DFT results

With HISS, we obtain for interstitial K near the interface of HfO2/SiO2 on Si(001) (model 2) (3.2 Å into the amorphous SiO2 from interface 4, the lower (001) face of Si against SiO2, bonded to 5 O at charge +1, Fermi level at the VBM of Si, against bcc K) (remark: one site in one model; a hybrid's energy for a metal is a doubtful reference; not checked against measurements) a formation energy, charge state +1 of -3.11 eV.
With DFT-r2SCAN, we obtain for Ga_Si near the a-SiO2/a-InGaZnO4 interface (1.8 Å into the amorphous SiO2 from interface 2, at a site bonded to 4 O, Fermi level at the VBM of amorphous InGaZnO4, against α-Ga and Si) (remark: one site in one model; not converged with the cell's size; not checked against measurements) a formation energy, charge state -1 of 5.13 eV.
With RPBE//rev-vdW-DF2, we obtain for atomic O adsorbed on Ru(10-15) precovered with 2.2 tmm per nm² (1.35 nm² cell, tmm: trimethylenemethane) (remark: the same calculation in rev-vdW-DF2 missed its lab check on clean surfaces; the layer rearranges into a lower form than its reference; the search may have missed a lower arrangement of the layer) a formation energy with H2O(g) and H2(g) as reference states of -0.52 eV and a ΔE_ads relative to the clean surface (positive = weaker adsorption) of -0.06 eV.
Calculations on CCHCHC on Ir(111) with 3.9 preadsorbed N atoms per nm² (supercell area of 1.03 nm²) with rev-vdW-DF2 (remark: this method missed its lab check on clean surfaces) yield a formation energy with CH4(g) and H2(g) as reference states of 4.69 eV and a ΔE_ads relative to the clean surface (positive = weaker adsorption) of 0.92 eV.
With DFT-HSE06, we obtain for substitutional As on the Al site near the interface of Al2O3 on cation-terminated In0.5Ga0.5As(001) (5.8 Å into the amorphous Al2O3 from interface 1, the upper cation-terminated (001) face of In0.5Ga0.5As against Al2O3, at a site bonded to 5 O, Fermi level at the VBM of In0.5Ga0.5As, against grey As and fcc Al) (remark: one site in one model; a hybrid's energy for a metal is a doubtful reference; not checked against measurements) a formation energy, charge state +2 of 5.83 eV and a formation energy, charge state +1 of 6.60 eV.
With HISS, we obtain for a near-interface C_Si defect in SiO2/4H-SiC(11-20) (2.0 Å into the amorphous SiO2 from interface 2, at a site bonded to 1 C + 3 O, Fermi level at the VBM of 4H-SiC, against graphite and Si) (remark: one site in one model; not checked against measurements) a formation energy, charge state +1 of 5.32 eV and a formation energy, charge state 0 of 6.86 eV.
With RPBE//rev-vdW-DF2, we obtain for BHOC(CH3)(CHC(CH3)(O))/Rh(100) (remark: the same calculation in rev-vdW-DF2 missed its lab check; a bond is so stretched that an adsorbate may be little more than its pieces; some starts fell apart, so it may be short-lived) a formation energy w.r.t. BH3(g) + H2O(g) + CH4(g) + H2(g) of 4.55 eV.
Calculations on Rh(PF3) adsorbed on (110)-oriented, Al/Rh-terminated RhAl after predeposition of 11.9 Al atoms per nm² (supercell area of 1.01 nm²) with r2SCAN+rVV10//rev-vdW-DF2 (remark: the same calculation in rev-vdW-DF2 missed its lab check on clean surfaces) yield a formation energy taking Rh(s), HF(g), PH3(g) and H2(g) as the reference states of -4.87 eV and a ΔE_ads relative to the clean surface (positive = weaker adsorption) of -2.41 eV.
With HISS, we obtain for N_O near the a-Al2O3/a-InGaZn4O7 interface (1.0 Å into the amorphous InGaZn4O7 from interface 1, at a site bonded to 1 Al + 2 Ga + 1 Zn, Fermi level at the VBM of amorphous InGaZn4O7, against N2 molecules and O2 molecules) (remark: one site in one model; not checked against measurements) a formation energy, charge state 0 of 4.52 eV and a formation energy, charge state -1 of 6.30 eV.
With optB88-vdW//rev-vdW-DF2, we obtain for cyclo[CCCH2CHCHCHCHCH]/θ-CuAl2(101), Al/Cu termination (remark: the same calculation in rev-vdW-DF2 missed its lab check) a formation energy with CH4(g) and H2(g) as reference states of 9.12 eV.
Calculations on H_i near the a-Al2O3/bixbyite In2O3(001) interface (2.3 Å into the bixbyite In2O3 from interface 1, bonded to 1 O at charge +1, bonded to 2 In at charge -1, Fermi level at the VBM of bixbyite In2O3, against H2 molecules) with DFT-HSE06 (remark: one site in one model; its depth differs with its charge; not checked against measurements) yield a formation energy, charge state -1 of 4.20 eV.
With DFT-r2SCAN, we obtain for N on O's site near the interface of SiO2 on Si(001) (0.3 Å into the Si from interface 2, at a site bonded to 2 Si, Fermi level at the VBM of Si, against N2 molecules and O2 molecules) (remark: one site in one model; includes a wider rearrangement of the stack; its depth differs with its charge; not checked against measurements) a formation energy, charge state +1 of 4.34 eV.
With RPBE//rev-vdW-DF2, we obtain for Zr(cyclo[C(CH2)CHCHCHCH]) adsorbed on Al-terminated D023-ZrAl3(110) (remark: the same calculation in rev-vdW-DF2 missed its lab check) an E_form (ref. Zr(s), CH4(g), H2(g)) of 5.78 eV.
With RPBE//rev-vdW-DF2, we obtain for SiICH3 adsorbed on Si-terminated ZrSi2(021) (axes c < a < b) (remark: the same calculation in rev-vdW-DF2 missed its lab check) a formation energy w.r.t. CH4(g) + SiH4(g) + HI(g) + H2(g) of -0.72 eV.
With r2SCAN+rVV10//rev-vdW-DF2, we obtain for SiH3 adsorbed on Ni/Si-terminated NiSi(111) precovered with 2.6 PF3 per nm² (1.16 nm² cell) (remark: the same calculation in rev-vdW-DF2 missed its lab check on clean surfaces) a formation energy with SiH4(g) and H2(g) as reference states of -1.03 eV and a ΔE_ads relative to the clean surface (positive = weaker adsorption) of -0.06 eV.
With HISS, we obtain for a-In2O3:O_i (at a site where it sits at charge 0 as a peroxide ion, one O bonded to In at 2.16 and 2.22 Å, the other O to In at 2.11, 2.33 and 2.53 Å, E_F at the CBM, referenced to ½O2) (remark: a learned potential made the glass; not checked against measurements, and a related check on crystals missed; a single hole may be bound too weakly; one site in one model) a formation energy of the defect in the -1 charge state of -0.10 eV.
Calculations on NH2* on Mo(110) at an EtCp precoverage of 2.3 nm⁻² (supercell area of 1.75 nm²) with optB88-vdW//rev-vdW-DF2 (remark: the same calculation in rev-vdW-DF2 missed its lab check on clean surfaces) yield a formation energy with NH3(g) and H2(g) as reference states of -0.99 eV.
Calculations on an O vacancy defect near the interface of an amorphous Al2O3 film with a β-Ga2O3(-201) substrate (3.3 Å into the β-Ga2O3 from interface 1, at a site bonded to 3 Ga, Fermi level at the VBM of β-Ga2O3, against O2 molecules) with DFT-HSE06 (remark: one site in one model; not checked against measurements) yield a formation energy, charge state +2 of -1.41 eV, a formation energy, charge state +1 of 1.85 eV and a formation energy, charge state 0 of 4.71 eV.
With HISS, we obtain for As_Ga near the Al2O3/GaAs(001) interface with As termination of the GaAs (5.2 Å into the GaAs from interface 2, the lower As-terminated (001) face of GaAs against Al2O3, at a site bonded to 4 As, Fermi level at the VBM of GaAs, against grey As and α-Ga) (remark: one site in one model; a hybrid's energy for a metal is a doubtful reference; not checked against measurements) a formation energy, charge state +2 of 1.31 eV, a formation energy, charge state +1 of 1.82 eV and a formation energy, charge state 0 of 2.68 eV.
With optB88-vdW//rev-vdW-DF2, we obtain for cyclo[CCCCHCHCH] adsorbed on Si-terminated tetragonal WSi2(112) precovered with 14.5 Si per nm² (supercell area of 1.24 nm²) (remark: the same calculation in rev-vdW-DF2 missed its lab check on clean surfaces; the surface itself rearranges; the layer rearranges into a lower form than its reference; the search may have missed a lower arrangement of the layer) a formation energy with CH4(g) and H2(g) as reference states of 6.29 eV and a ΔE_ads relative to the clean surface (positive = weaker adsorption) of -0.28 eV.
Calculations on AlCl2 surface species on a NiAl(100) slab with aluminum termination with RPBE//rev-vdW-DF2 (remark: the same calculation in rev-vdW-DF2 missed its lab check) yield an E_form (ref. Al(s), HCl(g), H2(g)) of -3.15 eV.
With HISS, we obtain for H_i in the interfacial region of HfO2 on Si(001) (0.1 Å into the amorphous HfO2 from interface 2, the lower (001) face of Si against HfO2, bonded to 2 Si at charge +1, bonded to 1 Si at charge -1, Fermi level at the VBM of Si, against H2 molecules) (remark: one site in one model; not checked against measurements) a formation energy, charge state +1 of 0.00 eV and a formation energy, charge state -1 of 1.31 eV.
With RPBE//rev-vdW-DF2, we obtain for Ti(CH2)Cl3 adsorbed on the TiSi2 (131) facet terminated by silicon and titanium (C54 structure, a axis shortest, c axis longest) (remark: the same calculation in rev-vdW-DF2 missed its lab check; some starts fell apart, so it may be short-lived) a formation energy taking Ti(s), CH4(g), HCl(g) and H2(g) as the reference states of -4.25 eV.
Calculations on a Ga vacancy near the interface between HfO2 and GaAs(110) (7.1 Å into the GaAs from interface 2, the lower (110) face of GaAs against HfO2, at a site bonded to 4 As, Fermi level at the VBM of GaAs, against α-Ga) with HISS (remark: one site in one model; a hybrid's energy for a metal is a doubtful reference; not checked against measurements) yield a formation energy, charge state -1 of 4.82 eV, a formation energy, charge state -2 of 5.40 eV and a formation energy, charge state -3 of 6.29 eV.